Simulation summary

Within DFT-r2SCAN, TiSi₃C₄ (Amm2) is found to have a unit-cell parameter a of 3.132 Å, a b of 6.315 Å, a unit-cell parameter c of 8.920 Å, a ρ of 3.391 g/cm3, an avg. NN distance rNN of 1.903 Å and a shortest center-to-vertex distance in the C coordination polyhedron of 1.875 Å.
Within DFT-r2SCAN, In₃Al₂P₂Sb₃ (R3m) (under biaxial strain of +1.5% in the (0001) plane) is found to have a unit-cell parameter a of 4.410 Å, a unit-cell parameter c of 52.72 Å, a ρ of 4.633 g/cm3, an avg. NN distance rNN of 2.598 Å, a shortest center-to-vertex distance in the In coordination polyhedron of 2.565 Å and a largest In–ligand distance in the first coordination shell of 2.842 Å.
Within DFT-PBEsol, C11b Cr₂Al is found to have a unit-cell parameter a of 2.922 Å, a unit-cell parameter c of 8.575 Å, a ρ of 5.939 g/cm3 and an avg. NN distance rNN of 2.434 Å. Experimentally, it has a = 3.005, c = 8.648 Å (C11b) and a density of 5.633 g/cm³ (X-ray).
Within DFT-r2SCAN, HfTaIn₄ (P4/mmm) (under biaxial strain of -2% in the (001) plane) is found to have a unit-cell parameter a of 4.194 Å, a unit-cell parameter c of 7.379 Å, a ρ of 10.48 g/cm3, an avg. NN distance rNN of 2.902 Å, a shortest center-to-vertex distance in the Ta coordination polyhedron of 2.965 Å and a largest Ta–ligand distance in the first coordination shell of 3.079 Å.
CsBe4P3 (P4/mmm) was studied in DFT-r2SCAN, where its unit-cell parameter a equals 3.679 Å, its unit-cell parameter c equals 10.11 Å, its ρ equals 3.179 g/cm3, its avg. NN distance rNN equals 2.363 Å, its shortest center-to-vertex distance in the Be coordination polyhedron equals 2.162 Å and its largest Be–ligand distance in the first coordination shell equals 2.801 Å.
CsNa₂Bi (Pmmn) (uniaxially strained by -1.5% along [010]) was studied in DFT-HSE06, where its unit-cell parameter a equals 5.515 Å, its b equals 7.539 Å, its unit-cell parameter c equals 7.954 Å, its ρ equals 3.895 g/cm3, its avg. NN distance rNN equals 3.445 Å and its shortest center-to-vertex distance in the Na coordination polyhedron equals 3.229 Å.
Si₃Ge₂Sn (P3m1) was studied in DFT-r2SCAN, where its unit-cell parameter a equals 4.032 Å, its unit-cell parameter c equals 19.80 Å, its ρ equals 4.148 g/cm3 and its avg. NN distance rNN equals 2.429 Å.
Within DFT-HSE06, Ca₃SeC₃ (P6̄m2) (uniaxially strained by -0.75% along [0001]) is found to have a unit-cell parameter a of 4.082 Å, a unit-cell parameter c of 9.172 Å, a ρ of 2.951 g/cm3, an avg. NN distance rNN of 2.121 Å, a shortest center-to-vertex distance in the Se coordination polyhedron of 2.958 Å and a largest Se–ligand distance in the first coordination shell of 2.958 Å.
Within DFT-HSE06, La₂Se₃ (lanthanum(III) selenide) (Fddd) is found to have a unit-cell parameter a of 8.842 Å, a b of 12.23 Å, a unit-cell parameter c of 26.01 Å, a ρ of 4.863 g/cm3, an avg. NN distance rNN of 2.989 Å and an average nearest-neighbor distance around La (CN = 6) of 3.020 Å. Measurements on La2Se3 (cubic, I-43d) find a density of 6.15 g/cm³.
Within DFT-r2SCAN, Nb₅Ni (Cmmm) is found to have a unit-cell parameter a of 4.571 Å, a b of 13.32 Å, a unit-cell parameter c of 3.304 Å, a ρ of 8.640 g/cm3, an avg. NN distance rNN of 2.723 Å and a shortest center-to-vertex distance in the Ni coordination polyhedron of 2.721 Å.
Mg₂Y (Fd3̄m) was studied in DFT-PBEsol, where its unit-cell parameter a equals 8.471 Å, its ρ equals 3.005 g/cm3 and its avg. NN distance rNN equals 3.167 Å.
Within DFT-PBEsol, Ge3Si (P-4m2) (at 4 GPa) is found to have a unit-cell parameter a of 3.915 Å, a unit-cell parameter c of 5.520 Å, a ρ of 4.827 g/cm3, an avg. NN distance rNN of 2.386 Å, a shortest center-to-vertex distance in the Ge coordination polyhedron of 2.377 Å and a largest Ge–ligand distance in the first coordination shell of 2.414 Å.
TiAuAl (Cmcm) was studied in DFT-r2SCAN, where its unit-cell parameter a equals 4.420 Å, its b equals 7.652 Å, its unit-cell parameter c equals 5.753 Å, its ρ equals 9.279 g/cm3, its avg. NN distance rNN equals 2.660 Å and its average nearest-neighbor distance around Ti (CN = 14) equals 2.921 Å.
Within DFT-PBEsol, CsClF₆ (R3̄) (remark: doubtful) is found to have a unit-cell parameter a of 7.894 Å.
LaAlGe₂ (P3̄m1) was studied in DFT-PBEsol, where its unit-cell parameter a equals 4.293 Å, its unit-cell parameter c equals 11.23 Å, its ρ equals 5.766 g/cm3 and its avg. NN distance rNN equals 2.689 Å.
LaSi₂TaO₈ (I4̄) was studied in DFT-r2SCAN, where its unit-cell parameter a equals 4.795 Å, its unit-cell parameter c equals 11.11 Å, its ρ equals 6.556 g/cm3 and its avg. NN distance rNN equals 1.742 Å.
Within DFT-r2SCAN, TiAuIn₂ (P4/mmm) (uniaxially strained by -3.6% along [001]) is found to have a unit-cell parameter a of 4.385 Å, a unit-cell parameter c of 3.945 Å, a ρ of 10.39 g/cm3, an avg. NN distance rNN of 2.949 Å, a shortest center-to-vertex distance in the Ti coordination polyhedron of 2.949 Å and a largest Ti–ligand distance in the first coordination shell of 3.101 Å.
Within DFT-r2SCAN, CoPtNiAl₃ (P4mm) is found to have a unit-cell parameter a of 2.842 Å, a unit-cell parameter c of 9.253 Å, a ρ of 8.749 g/cm3 and an avg. NN distance rNN of 2.497 Å.
Sb₂SO₆ (C2/c) (under biaxial strain of -2.25% in the (010) plane) was studied in DFT-r2SCAN, where its unit-cell parameter a equals 12.96 Å, its ρ equals 4.910 g/cm3, its avg. NN distance rNN equals 1.702 Å, its shortest center-to-vertex distance in the Sb coordination polyhedron equals 1.980 Å, its largest Sb–ligand distance in the first coordination shell equals 2.169 Å and its strain component in the direction normal to (010) equals 2.494 %. In experiments on unstrained Sb2SO6 (phase not stated), the density is 4.89 g/cm³ (298 K).
Within DFT-PBEsol, GdSiO (C2/m) (-2% uniaxial strain along [11-20]) is found to have a unit-cell parameter a of 6.487 Å, a b of 3.802 Å, a unit-cell parameter c of 8.643 Å, a ρ of 6.483 g/cm3, an avg. NN distance rNN of 2.291 Å and a shortest center-to-vertex distance in the Si coordination polyhedron of 2.380 Å.
Within DFT-r2SCAN, Ag₄Zn₂Al (Cmmm) (remark: doubtful: the k-mesh, or the interpolation on it, may be too coarse) is found to have a unit-cell parameter a of 6.885 Å, a b of 8.411 Å and a unit-cell parameter c of 4.094 Å.
Within r²SCAN+D3(BJ), Bi₂S₂Te (C2/m) (uniaxially strained by -1.5% along [100]) is found to have a unit-cell parameter a of 7.091 Å, a b of 4.179 Å, a unit-cell parameter c of 9.941 Å, a ρ of 7.058 g/cm3, an avg. NN distance rNN of 2.830 Å and a shortest center-to-vertex distance in the S coordination polyhedron of 2.732 Å.
Mo3S2SeTe3 (Cm) (at 4 GPa) was studied in r²SCAN+D3(BJ), where its unit-cell parameter a equals 12.92 Å, its b equals 3.338 Å, its unit-cell parameter c equals 10.38 Å, its ρ equals 7.332 g/cm3, its avg. NN distance rNN equals 2.500 Å and its shortest center-to-vertex distance in the Mo coordination polyhedron equals 2.376 Å.
Within DFT-r2SCAN, Na₃HF₂ (Immm) is found to have a unit-cell parameter a of 3.291 Å, a b of 4.642 Å, a unit-cell parameter c of 9.869 Å, a ρ of 2.379 g/cm3, an avg. NN distance rNN of 2.305 Å and a shortest center-to-vertex distance in the H coordination polyhedron of 2.321 Å.
In2GaAs2Sb (P3m1) (+1.6% uniaxial strain along [0001]) was studied in DFT-r2SCAN, where its unit-cell parameter a equals 4.308 Å, its unit-cell parameter c equals 10.82 Å, its ρ equals 5.450 g/cm3, its avg. NN distance rNN equals 2.603 Å, its shortest center-to-vertex distance in the Ga coordination polyhedron equals 2.479 Å and its largest Ga–ligand distance in the first coordination shell equals 2.593 Å.
Within DFT-r2SCAN, Mg₆ZnAl (Pm3̄) is found to have a unit-cell parameter a of 5.462 Å, a ρ of 2.428 g/cm3 and an avg. NN distance rNN of 2.804 Å.
Within DFT-r2SCAN, Ag2AlBS4 (I-4) (-1.5% biaxial strain in the (001) plane) is found to have a unit-cell parameter a of 5.506 Å, a unit-cell parameter c of 9.751 Å, a ρ of 4.289 g/cm3, an avg. NN distance rNN of 2.129 Å, a shortest center-to-vertex distance in the Al coordination polyhedron of 2.261 Å and a largest Al–ligand distance in the first coordination shell of 2.261 Å.
Within DFT-HSE06, MgZnTe2 (I-42d) (-1% biaxial strain in the (110) plane) is found to have a unit-cell parameter a of 6.319 Å, a unit-cell parameter c of 12.42 Å, a ρ of 4.621 g/cm3, an avg. NN distance rNN of 2.687 Å, a shortest center-to-vertex distance in the Zn coordination polyhedron of 2.656 Å and a largest Zn–ligand distance in the first coordination shell of 2.665 Å.
Within DFT-r2SCAN, CsPbO6I (P312) is found to have a unit-cell parameter a of 5.477 Å, a unit-cell parameter c of 6.730 Å, a ρ of 5.348 g/cm3, an avg. NN distance rNN of 2.062 Å, a shortest center-to-vertex distance in the Cs coordination polyhedron of 3.078 Å and a largest Cs–ligand distance in the first coordination shell of 3.078 Å.
Within DFT-r2SCAN, ZnPt2In (Pmm2) (-0.5% biaxial strain in the (010) plane) is found to have a unit-cell parameter a of 2.887 Å, a b of 4.653 Å, a unit-cell parameter c of 4.756 Å, a ρ of 14.82 g/cm3, an avg. NN distance rNN of 2.734 Å and a shortest center-to-vertex distance in the In coordination polyhedron of 2.761 Å.
Within DFT-PBEsol, ScNi₂P₂ (P3̄m1) is found to have a unit-cell parameter a of 3.683 Å, a unit-cell parameter c of 5.975 Å, a ρ of 5.306 g/cm3 and an avg. NN distance rNN of 2.297 Å.
Within DFT-r2SCAN, YScPdCu (F4̄3m) is found to have a unit-cell parameter a of 6.766 Å, a ρ of 6.516 g/cm3 and an avg. NN distance rNN of 2.930 Å.